Q: What does r²SCAN+rVV10 shifted to the HSE06 gap give for RhBr3 [C2/m, no. 12]?
A: The refractive index at 589 nm (nearly perpendicular to the ab plane) is 2.57, the refractive index at 589 nm (along b) is 2.80 and the refractive index at 589 nm (at 4° from a) is 2.80.

Q: What does r²SCAN+rVV10 shifted to the HSE06 gap give for C2H2Cl2N2PbS2 [P212121, no. 19]?
A: The refractive index at 589 nm (along a) is 2.05, the refractive index at 589 nm (along b) is 2.20 and the refractive index at 589 nm (along c) is 2.30.

Task: estimate the r²SCAN shifted to the HSE06 gap result for BiBaIO6 [P312, no. 149].
Answer: refractive index at 589 nm (across c) 2.04 and refractive index at 589 nm (along c) 1.89

Task: estimate the r²SCAN+rVV10 shifted to the HSE06 gap result for In2ZnTe2Se2 [C2, no. 5].
Answer: refractive index at 589 nm (along b) 3.14, refractive index at 589 nm (nearly perpendicular to the ab plane) 3.17 and refractive index at 589 nm (at 7° from a) 3.34

Q: What does r²SCAN shifted to the HSE06 gap give for CsIOF4 [Pnma, no. 62]?
A: The refractive index at 589 nm (along a) is 1.58, the refractive index at 589 nm (along b) is 1.62 and the refractive index at 589 nm (along c) is 1.60.

Q: What does r²SCAN shifted to the HSE06 gap give for Gd5O10Te2Cl3 [C2/m, no. 12]?
A: The refractive index at 589 nm (at 20° from c) is 1.96, the refractive index at 589 nm (along b) is 2.01 and the refractive index at 589 nm (at 20° from a) is 2.06.

Task: estimate the r²SCAN+rVV10 shifted to the HSE06 gap result for AcCe2Na3S6 [C2/m, no. 12].
Answer: refractive index at 589 nm (perpendicular to the ab plane) 2.04, refractive index at 589 nm (along b) 2.15 and refractive index at 589 nm (along a) 2.16

Q: What does r²SCAN+rVV10 shifted to the HSE06 gap give for Mg2K3Cl6F [I4/mmm, no. 139]?
A: The refractive index at 589 nm (across c) is 1.63 and the refractive index at 589 nm (along c) is 1.61.

Q: What does r²SCAN shifted to the HSE06 gap with spin–orbit coupling give for MoW2Te4Se2 [P3m1, no. 156]?
A: The refractive index at 589 nm (across c) is 4.57 and the refractive index at 589 nm (along c) is 3.59.

Q: What does r²SCAN+rVV10 shifted to the HSE06 gap give for SbOF3 [P-1, no. 2]?
A: The refractive index at 589 nm (at 19° from a) is 1.53, the refractive index at 589 nm (at 29° from b) is 1.55 and the refractive index at 589 nm (at 15° from c) is 1.57.

Task: estimate the r²SCAN shifted to the HSE06 gap result for Pb3B3O10N [Pnma, no. 62].
Answer: refractive index at 589 nm (along a) 1.83, refractive index at 589 nm (along b) 1.97 and refractive index at 589 nm (along c) 1.97

Q: What does r²SCAN shifted to the HSE06 gap give for Cs2WO8 [P21/c, no. 14]?
A: The refractive index at 589 nm (at 32° from c) is 1.73, the refractive index at 589 nm (along b) is 1.75 and the refractive index at 589 nm (at 58° from a) is 1.77.